First-principles data

Ba₄Ca₃ScSb₄ [I-42m]
functional: PBEsol
remark: doubtful: the average over energy may be far from the value at the Fermi level itself, and can even change the other way
density of states within about 0.4 eV of the Fermi level: 1.253 states/eV per atom

GaAlAs2 [R-3m]
functional: r²SCAN
formation energy: -0.1 eV per atom

O [P3221]
functional: HSE06+D3
lowest optical phonon at the zone centre (negative if imaginary): 23.43 cm⁻¹

MgZnSi₂P₄ [I-4]
functional: Hartree-Fock
remark: doubtful: it includes the strain energy of another functional's geometry
energy of mixing from MgSiP2 and ZnSiP2 in the I-42d structure: 3.682 meV/atom

TiCuGe [P-62m], using the TiPdGe cell parameters
functional: r²SCAN
mean distance to the nearest neighbour: 2.571 Å
mean distance from the Cu site to its 4 nearest neighbours: 2.501 Å

AgLa₂ [P4/mmm]
functional: r²SCAN
volume: 31 Å³ per atom

ScZrRuPt [F-43m], (001) biaxial strain, ε = +2%
functional: SOGGA
volume: 17 Å³ per atom

HgGa₂Se₂ [R-3m]
functional: PET-OMAD-S (machine-learned potential)
remark: doubtful: it relaxed to a cell whose proportions differ from the given one's by over 8%; without LO-TO splitting
highest zone-center phonon frequency: 300 cm⁻¹

MgNbVO₂F₈ [Cm], under uniaxial strain of +2.4% in the [100] direction
functional: rVV10
lowest optical phonon at the zone centre (negative if imaginary): 43.55 cm⁻¹

Rh₂In₃Sn [Fmm2]
functional: r²SCAN
formation energy: -0.4 eV per atom

Ir₃Si [I4/mcm]
functional: PET-OMAD-S (machine-learned potential)
volume: 14 Å³ per atom

Li₃Sr₃P₂Sb [P-62m]
functional: DD-RSH-CAM
calculated smallest direct gap: 1.779 eV

L21 TaNi₂Al, (001) biaxial strain, ε = +1%
functional: PET-MAD-S 1.6 (machine-learned potential)
lowest optical phonon at the zone centre (negative if imaginary): 115.6 cm⁻¹

Nb₃WO₈ [Pm-3m], uniaxial strain ∥ [111]: +2.4%, transverse dimensions constant
functional: r²SCAN-L
density of states within about 0.4 eV of the Fermi level: 1.184 states/eV per atom
energy relative to the unstrained cell: 5.700 meV/atom
uniaxial stress, positive in tension: 8.048 GPa

Hg₃GeS₄ [P1]
functional: r²SCAN+D3(BJ)
volume: 24 Å³ per atom

CdInPd₃Si [R3m]
functional: r²SCAN
density of states within about 0.4 eV of the Fermi level: 0.399 states/eV per atom
highest zone-centre vibration of the computed cell: 404.4 cm⁻¹